BiSbTe2Br2 (Pm, No. 6) / r2SCAN+D3(BJ) / hole mass (harmonic mean over directions): 1.165 m_e
CuInSnTe4 (I-4, No. 82) / MACE-MPA-0 (machine-learned potential) / bulk modulus: 25 GPa
BaCaMg (I4mm), -1% biaxial strain in the (110) plane / HSE06 / density of states within about 0.2 eV of the Fermi level: 0.944 states/eV per atom / mean Fermi velocity: 3.322 10⁵ m/s / energy relative to the unstrained cell: 1.031 meV/atom / mean in-plane stress, positive in tension: -0.388 GPa
Zr2VMo3N6 (P312, No. 149) / LDA / density of states within about 0.4 eV of the Fermi level: 0.369 states/eV per atom